DFT results

When Sr replacing Hf neighboring an O vacancy defect in m-HfO<sub>2</sub> (lowest-energy structure taken separately for each charge) is calculated with hybrid DFT (HSE06) (remark: the supercell may bias an open shell's anisotropy; not checked against measurements), the change in charged-state formation energy at E<sub>F</sub> = VBM, q = -1, hydrostatic ΔV/V = -1.5% is 162 meV, the change in charged-state formation energy at E<sub>F</sub> = VBM, q = -1, hydrostatic ΔV/V = +1.5% is -163 meV, the strain-induced shift in formation energy under -2% in-plane biaxial strain on (001), q = -1, E<sub>F</sub> = E<sub>VBM</sub> is 400 meV, the strain-induced shift in formation energy under +2% in-plane biaxial strain on (001), q = -1, E<sub>F</sub> = E<sub>VBM</sub> is -388 meV, the formation energy change ΔE<sub>form</sub> at the VBM for defect charge -1 (uniaxial stress ∥ [100], -1% strain) is 73 meV and the formation energy change ΔE<sub>form</sub> at the VBM for defect charge -1 (uniaxial stress ∥ [100], +1% strain) is -83 meV. We ran hybrid DFT (HSE06) on Sn on Ga's site next to interstitial F in wurtzite GaN (P63mc) (in its lowest form at each charge) (remark: not checked against measurements) and found that its ΔE<sub>f</sub> (q = 0) at a hydrostatic volume change ΔV/V<sub>0</sub> = -1.5% is 264 meV, its ΔE<sub>f</sub> (q = 0) at a hydrostatic volume change ΔV/V<sub>0</sub> = +1.5% is -253 meV, its change in defect formation energy at -2% biaxial strain in the (001) plane for charge state 0 is 568 meV, its change in defect formation energy at +2% biaxial strain in the (001) plane for charge state 0 is -526 meV, its strain-induced shift in formation energy for the lowest-energy defect orientation, uniaxial stress along [100], -1% strain, q = 0 is 86 meV and its strain-induced shift in formation energy for the lowest-energy defect orientation, uniaxial stress along [100], +1% strain, q = 0 is -96 meV.